First-principles data

## ZrTaMo2S8 [Pmm2], -1% biaxial strain in the (010) plane
r²SCAN+rVV10 results
density of electronic states g(E) within roughly 0.4 eV on either side of the Fermi level: 0.460 states/eV per atom
total energy per atom referenced to zero strain: 3.307 meV/atom
mean in-plane stress σ_∥ (positive = tensile): -2.564 GPa

## As2Ga3N [P3m1], cell parameters taken from Ga3NP2
OFR2 results
density of electronic states g(E) within roughly 0.4 eV on either side of the Fermi level: 0.075 states/eV per atom

## C26H12Cl4GaSe14 [P21/m]
PBEsol+D3(BJ) results
remark: doubtful: the average over energy may be far from the value at the Fermi level itself, and can even change the other way
density of electronic states g(E) within roughly 0.4 eV on either side of the Fermi level: 0.055 states/eV per atom

## Nb3S8Ti [P-3m1]
r²SCAN+D3(BJ) results
density of electronic states g(E) within roughly 0.4 eV on either side of the Fermi level: 0.495 states/eV per atom

## ErPtSb [F-43m]
r²SCAN results
density of electronic states g(E) within roughly 0.4 eV on either side of the Fermi level: 1.403 states/eV per atom
spin polarization near the Fermi level: -95.10 %
largest local spin magnetic moment μ_spin: 2.877 μB

## BaLuO8P2 [P-3m1], at 8 GPa
r²SCAN+SOC results
density of electronic states g(E) within roughly 0.4 eV on either side of the Fermi level: 0.783 states/eV per atom

## BaAlAsPO8 [P3m1]
AM05 results
density of electronic states g(E) within roughly 0.4 eV on either side of the Fermi level: 0.529 states/eV per atom

## O8U3 [Cmmm], biaxial ε_∥ = +2.25%, (010) plane
WC results
remark: doubtful
density of electronic states g(E) within roughly 0.4 eV on either side of the Fermi level: 0.868 states/eV per atom
spin polarization near the Fermi level: 70.83 %